Compound	Space group	Case	Functional	Remark	Result	expt.
monoclinic Sn3Ge3Si	Cm	neutral V_Si defect (next to 1 Ge, 1 Si and 2 Sn), supercell of 42 atoms	SG4	doubtful: a label or description may not fit the structure that was computed	density of states N(E) averaged over approximately EF ± 0.4 eV 0.209 states/eV per atom	-
trigonal RbNiInCl6(11-20) slab	P312	d_slab = 6.3 Å	PBEsol+SOC	-	maximum local spin moment 1.449 Bohr magnetons; highest atom-resolved orbital moment mL in absolute value 0.181 Bohr magnetons	-
hexagonal tungsten disilicide	-	Ge_Si defect, site fraction 1/18	PET-MAD-S 1.6 (machine-learned potential)	-	substitutional energy 0.8 eV	-
orthorhombic NbRuCoAg	Pmmm	Pt_Ru defect, Pt doping level: 25%	PBEsol+DMFT	-	largest lasting magnetic moment of any d shell in the paramagnetic regime 0.400 Bohr magnetons; maximum short-time (τ = 0) d-shell moment 1.732 Bohr magnetons	-
triclinic Al4Ga2AsP5	P1	-	DFT-PBEsol	doubtful	electron effective mass m* 0.33 m₀	-
tetragonal BaIrGe(100) slab	P4/nmm	d_slab = 10.5 Å	DFT-r2SCAN	-	E_vac − EF 2.5 eV	-
Ti3WAl2C2	P3m1	neutral C vacancy (next to 6 Ti), 32-atom cell	DFT-r2SCAN	-	density of states N(E) averaged over approximately EF ± 0.4 eV 0.463 states/eV per atom	-
orthorhombic La2Au4GaGe3	C222	Sn_Ge defect (4-fold site), site fraction 1/9	DFT-PBEsol	-	substitutional energy 0.0 eV	-
rock-salt tin monoselenide	Fm-3m	Nb_Sn defect, site fraction 1/16	r2SCAN+rVV10	-	substitutional energy 0.7 eV	-
monoclinic Fe2Ir(100) slab	C2/m	d_slab = 4.2 Å	DFT-r2SCAN	-	surface formation energy 2.8 J m-2	-
trigonal PtNiAl3	P3m1	Ir_Pt defect, site fraction 1/6	TPSS	-	density of states N(E) averaged over approximately EF ± 0.4 eV 0.252 states/eV per atom	-
zinc-blende boron phosphide	F-43m	-	DFT-HSE06	-	calculated largest energy gap near the Fermi level 1.952 eV; calculated occupied-unoccupied gap 1.952 eV	band gap = 2.0 eV (zinc blende)